DFT results

Hf₄GaN₂ (#194) by r2SCAN -> volume per atom 15.4 Å^3/atom
Sr2PdAl2 (C2/c), (310) surface by r2SCAN -> γ_surf 0.76 J/m²
URuSi (Pnma), (112) surface by r2SCAN -> electron work function 3.56 eV
MgNiGe₂O₆ (#146) by r²SCAN+U -> B_0 202 GPa
Bi₃InSe₆ (#160) by AMSET without the carriers' screening of phonons (r²SCAN's bands fitted to HSE06's, with spin-orbit coupling) -> ratio of POP to total scattering rate for holes in the pristine crystal at T = 900 K 91 %, thermoelectric power factor (PF) anisotropy ratio, best/worst axis, with hole doping optimized for the best axis (AMSET, T = 900 K) 3.6, (S²σ)_max for hole doping along the highest-PF axis (AMSET, T = 900 K) 7.8 μW/(cm K²), p-type conductivity at p = 10¹⁹ cm⁻³ and 900 K (AMSET) 20 S/cm, AMSET carrier mobility at a p-type doping level of 10¹⁹ cm⁻³ and T = 900 K 8 cm2/V·s
Sm₃WO₆Cl₃ (#176) by the Bethe-Salpeter equation (on r²SCAN's bands) -> E_b^BSE (lowest singlet exciton) 0.863 eV, E(S_1) − E(T_1) 294.0 meV, polarization-maximized oscillator strength of the lowest bright excitonic transition 1.4 per nm³, total oscillator strength per unit volume of the lowest-energy bright exciton 0.47 per nm³, offset above S_1 of the lowest singlet exciton that is not optically dark 11 meV, energy offset ΔE of the lowest optically bright exciton from the lowest singlet state 11 meV
Nd₂Ni₂Ga (#71) by r2SCAN -> formation energy from the elements -0.46 eV per atom
TaBSe (R-3m) by r2SCAN -> G-modulus 39 GPa, E-modulus 96 GPa
ScNbPd₂Sn₂ (#160), (112̄0) surface plane by r2SCAN -> γ_surf 1.73 J/m²
Na2SO3 (P-3) by r²SCAN+U+rVV10 -> B_0 50 GPa
Gd₃InO₆ (#148) by r2SCAN (remark: without scattering by spins) -> lattice contribution to the thermal conductivity along a at 300 K (Boltzmann transport, r2SCAN functional) 11.11 W/(m·K), b-axis lattice thermal conductivity at 300 K from the Boltzmann transport equation with r2SCAN 11.11 W/(m·K), κ_L along c at 300 K (r2SCAN-BTE) 9.68 W/(m·K), isotopically pure average lattice thermal conductivity at 300 K (r2SCAN, BTE) 10.70 W/(m·K), κ_L along the highest-κ direction at 300 K (r2SCAN, BTE) 11.11 W/(m·K)
Gd3As2Te (P-3m1) by Boltzmann equation in r²SCAN (remark: without scattering by electrons or spins; metallic, and in good metals electrons carry most of the heat; the lattice part leaves out scattering by electrons, so may be too high) -> max-to-min anisotropy ratio of the phonon thermal conductivity at 300 K from r²SCAN BTE calculations 1.07, lattice thermal conductivity along the least conductive direction at 300 K (BTE, r2SCAN) 11.15 W/(m·K), orientationally averaged κ_lat at 300 K from r2SCAN 11.7 W/(m·K)
ordered Hg₀.₅Cd₀.₅S (#156) by r2SCAN -> κ_L along the highest-κ direction at 300 K (r2SCAN, BTE) 2.03 W/(m·K)
beta-arsenic telluride by HSE06 -> calculated E_gap 0.55 eV [observed: As2Te3 (C2/m): band gap 1.0 eV (298 K)]
ZnMnF6 (R-3) by Boltzmann equation in r²SCAN+U -> off-diagonal share of the phonon thermal conductivity at 300 K in an r2SCAN+U BTE calculation 5.72 %, mean fractional linewidth ⟨Γ/ω⟩ at T = 300 K from the r2SCAN+U phonon Boltzmann equation 2.95 %
Zr₂Ge (#140), (112) surface plane by PBEsol -> γ_surf 2.04 J/m²
CdC₄O₄ (#140) by HSE06 -> calculated minimum direct energy gap 2.49 eV
Mg2Ti3O8 (P63mc), (10-12) surface by r²SCAN+U -> γ_surf 1.24 J/m²
scandium chromite (#62), (121) surface plane by r2SCAN -> ionization potential 5.28 eV
InGaTe (#156) by r²SCAN+rVV10 -> G-modulus 21 GPa, E-modulus 53 GPa
PtZn₃ (#139) by r2SCAN -> volume per atom 13.9 Å^3/atom
HfSi₂O₆ (#15) by r2SCAN -> lattice contribution to the thermal conductivity along a at 300 K (Boltzmann transport, r2SCAN functional) 9.60 W/(m·K), b-axis lattice thermal conductivity at 300 K from the Boltzmann transport equation with r2SCAN 9.76 W/(m·K), κ_L along c at 300 K (r2SCAN-BTE) 13.61 W/(m·K), Λ at κ_cum/κ_L = 0.5 (r2SCAN phonon BTE, 300 K) 50.4 nm, isotopically pure average lattice thermal conductivity at 300 K (r2SCAN, BTE) 10.79 W/(m·K), 4ph scattering rate Γ_4ph normalised by the total rate for heat-carrying modes at 300 K (BTE with r2SCAN force constants) 11.0 %
YWB4 (Pbam), element: B by r2SCAN -> average screening contribution to the B 1s shift 0.03 eV
Ba₂AgTeO₆ (#87) by r2SCAN -> G-modulus 39 GPa, E-modulus 105 GPa
YCrB₄ (#55), temperature: 300 by PBEsol (remark: without scattering by spins) -> maximum directional κ_lat at T = 300 K from the phonon BTE with PBEsol force constants 59.28 W/(m·K), average lattice thermal conductivity of the isotopically pure crystal at 300 K (BTE, PBEsol) 58.90 W/(m·K), κ_L along a at 300 K (PBEsol, phonon BTE) 57.89 W/(m·K), b-axis lattice thermal conductivity κ_lat at 300 K (PBEsol, phonon BTE) 53.94 W/(m·K), c-axis lattice thermal conductivity at 300 K (BTE, PBEsol) 59.28 W/(m·K)
TbPdCu4 (F-43m) by r²SCAN with the coupling to phonons -> Sommerfeld coefficient γ (r2SCAN, SOC-corrected where applicable) 13.15 mJ/(mol K²)
La₃NTe₃ (#62), temperature: 300, mass of: Te, mass: 32.1 by Boltzmann equation in r²SCAN, with Te's mass set to 32.1 -> wave-like tunneling fraction of the lattice thermal conductivity at 300 K from the Boltzmann transport equation in r2SCAN with the mass of one element altered 10.88 %, 4-phonon to total scattering rate ratio τ_4ph⁻¹/τ_tot⁻¹ for heat-carrying modes with one element's mass rescaled (phonon BTE, r2SCAN, 300 K) 6.7 %, Λ_50 at 300 K (phonon BTE, r2SCAN, mass of one element changed) 24.5 nm, BTE-calculated LTC along the a axis at 300 K using r2SCAN with one element assigned a different mass 0.97 W/(m·K), r2SCAN lattice thermal conductivity κ_lat in the b direction at 300 K from the Boltzmann transport equation with one element's mass altered 2.04 W/(m·K), lattice thermal conductivity along the c axis at 300 K (BTE, r2SCAN, one element's mass modified) 0.96 W/(m·K)
BaGa2SiS6 (P1) by r²SCAN with independent particles and HSE06's gap, at long wavelengths -> static birefringence Δn (IPA) 0.042, static refractive index in the independent-particle approximation 2.27
BiTiNbO₆ (#33), temperature: 300 by r2SCAN -> κ_L along c at 300 K (r2SCAN-BTE) 2.65 W/(m·K)
CuCd2GaTe4 (I-42m) by r2SCAN -> high-frequency dielectric constant ε_∞ (r2SCAN) 9.47
SiTeS (Pbcm), temperature: 600, bands: hse06, carriers: electrons, doping: 19 by strained cells' stresses (r²SCAN) -> longitudinal elastic constant c_l (input to AMSET) 17 GPa
InAsTe3 (P21/m) by HSE06 -> calculated minimum direct energy gap 0.43 eV, calculated band gap in the presence of spin-orbit coupling 0.12 eV, density 6.11 g cm⁻³, energy relative to competing phases 51 meV per atom